{"formula": "tetragonal Ga2 Lu1 Pd2", "sg": "I4/mmm", "xc": "PBEsol", "atomic volume [Å³ per atom]": 17.3}
{"formula": "rhombohedral Al1 Pd3", "sg": "R-3m", "xc": "r2SCAN", "unit cell dimension a [Å]": 5.478, "c-axis length [Å]": 6.702, "calculated density [g/cc]": 9.904, "mean nearest-neighbor separation [Å]": 2.737, "average nearest-neighbor distance around Al (CN = 12) [Å]": 2.738}
{"formula": "AlYZn4", "sg": "P6/mmm", "xc": "HSE06", "electronic DOS in a window of about ±0.2 eV centered on the Fermi energy [states/eV per atom]": 0.255, "Hill shear modulus [GPa]": 35.27, "Young's modulus E in the Hill approximation [GPa]": 91.43, "C11 [GPa]": 141.4, "C12 [GPa]": 61.50, "C13 [GPa]": 36.70}
{"formula": "tetragonal Ca1 Te2", "sg": "I4/mcm", "xc": "HSE06", "theoretical band-gap energy [eV]": 0.65}
{"formula": "tetragonal Co1 Hf1 Pd1 Si2", "sg": "I-4m2", "xc": "PET-OMat-S (machine-learned potential)", "atomic volume [Å³ per atom]": 14.6}
{"formula": "monoclinic Cd1 Cl4 K2", "sg": "C2/m", "xc": "PBEsol", "theoretical band-gap energy [eV]": 3.57}
{"formula": "tetragonal Cu1 Ga1 Mg6", "sg": "I4/mmm", "xc": "PBEsol", "bulk elastic modulus [GPa]": 46}
{"formula": "Na2SnGeCl6", "sg": "R3", "xc": "PBEsol0", "theoretical band-gap energy [eV]": 5.26}
{"formula": "monoclinic O4 Pd1 S1", "sg": "C2/c", "xc": "WC", "theoretical band-gap energy [eV]": 1.03}
{"formula": "tetragonal perovskite BaTiO₃", "xc": "SOGGA", "theoretical band-gap energy [eV]": 1.82, "experimental value": "band gap 3.2 eV (tetragonal)"}
{"formula": "Cu2Ga2Se3S", "sg": "C2", "case": "at 1 GPa", "xc": "HSE06", "theoretical Eg (direct) [eV]": 1.609, "experimental value": "CuGaS0.5Se1.5 (alloy, I-42d) at ambient pressure: optical gap 1.67 eV (absorption)"}
{"formula": "Li3YSc2S3Te3", "sg": "P31m", "case": "+1.6% biaxial strain in the (10-10) plane", "xc": "HISS", "remark": "without LO-TO splitting", "highest Γ-point phonon frequency [1/cm]": 369}
{"formula": "monoclinic O3 Se1", "sg": "P2₁/c", "xc": "rVV10", "theoretical band-gap energy [eV]": 2.09}
{"formula": "rhombohedral Mg1 Sn1 Te2", "sg": "R-3m", "case": "at 1.5 GPa", "xc": "OFR2", "electronic DOS in a window of about ±0.2 eV centered on the Fermi energy [states/eV per atom]": 0.022}
{"formula": "tetragonal O4 Si1 Sr2", "sg": "I4/mmm", "case": "on the lattice of Ca2SiO4", "xc": "HSE06", "theoretical Eg (direct) [eV]": 6.125}
{"formula": "La2Al2O2Se3S", "sg": "Pmc21", "xc": "r2SCAN+D3(BJ)", "ΔHf [eV per atom]": -2.47}
{"formula": "rhombohedral Ag5 Sn1", "sg": "R32", "xc": "PBEsol", "remark": "without LO-TO splitting", "highest Γ-point phonon frequency [1/cm]": 166}
{"formula": "AlNbO4", "sg": "I41md", "case": "+0.75% shear strain between [001] and [100]", "xc": "AM05", "strain energy [meV atom⁻¹]": 0.188, "shear component of the stress tensor [GPa]": 0.812}
{"formula": "cubic perovskite KZnF₃", "xc": "PBEsol", "minimum optical phonon frequency ω_min at the Γ point (imaginary modes negative) [1/cm]": 118.5}
{"formula": "trigonal C1 Hf2 Zr2", "sg": "P-3m1", "xc": "HSEsol", "atomic volume [Å³ per atom]": 18.8}
{"formula": "trigonal Mo1 S3 Te1 Ti1", "sg": "P3m1", "case": "at 4 GPa", "xc": "r2SCAN+D3(BJ)", "atomic volume [Å³ per atom]": 18.6}
{"formula": "double perovskite Ba₂ScNbO₆", "case": "at 16 GPa", "xc": "PBEsol", "atomic volume [Å³ per atom]": 12.6}
{"formula": "hexagonal K1 Li1 P1 Rb1", "sg": "P6₃mc", "xc": "PBEsol", "remark": "doubtful: the gap is so narrow that the bands may be crossed or inverted", "theoretical Eg (direct) [eV]": 0.024}
{"formula": "greenockite (CdS)", "case": "+2% uniaxial strain along [0001]", "xc": "r2SCAN", "unit cell dimension a [Å]": 4.137, "c-axis length [Å]": 6.902, "calculated density [g/cc]": 4.690, "mean nearest-neighbor separation [Å]": 2.549, "shortest Cd nearest-neighbour distance [Å]": 2.549, "maximum first-shell Cd–neighbour separation r_max [Å]": 2.561, "experimental value": "unstrained CdS (P63mc): a = 5.83 Å, density 4.8 g/cm³ (Ag-activated scintillator)"}
{"formula": "CsYCdCl6", "sg": "P312", "xc": "vdW-DF3-opt2", "minimum optical phonon frequency ω_min at the Γ point (imaginary modes negative) [1/cm]": 28.88}
{"formula": "monoclinic Ag2 Ba2 S2 Se1", "sg": "C2/m", "case": "+3% biaxial strain in the (001) plane, other dimensions held", "xc": "r2SCAN", "remark": "without LO-TO splitting", "highest Γ-point phonon frequency [1/cm]": 198}
{"formula": "orthorhombic Ir1 Nb2 V1", "sg": "Ama2", "xc": "HSE06", "atomic volume [Å³ per atom]": 15.7}
{"formula": "rhombohedral Ga1 In1 S2", "sg": "R3m", "xc": "LDA", "harmonic mean of the directional hole effective masses [m0]": 0.264, "Hill shear modulus [GPa]": 21.59, "Young's modulus E in the Hill approximation [GPa]": 54.36, "C11 [GPa]": 97.33, "C12 [GPa]": 30.15}
{"formula": "monoclinic As1 B1 Ga2 In1 P3", "sg": "Cm", "xc": "HSEsol+SOC", "harmonic mean of the directional hole effective masses [m0]": 0.229, "ΔH_mix relative to InGa₂BAs₄ (Cm) and InGa₂BP₄ (Cm) [meV atom⁻¹]": 32.52}
{"formula": "tetragonal Al1 Co5 In2", "sg": "I4/mmm", "xc": "PBEsol", "atomic volume [Å³ per atom]": 12.9}
{"formula": "hexagonal Hf2 In1 N1", "sg": "P6₃/mmc", "xc": "PBEsol", "electronic DOS in a window of about ±0.2 eV centered on the Fermi energy [states/eV per atom]": 0.354}
{"formula": "Au4Cu", "sg": "I4/mmm", "xc": "r2SCAN", "unit cell dimension a [Å]": 2.925, "c-axis length [Å]": 19.10, "calculated density [g/cc]": 17.30, "mean nearest-neighbor separation [Å]": 2.764}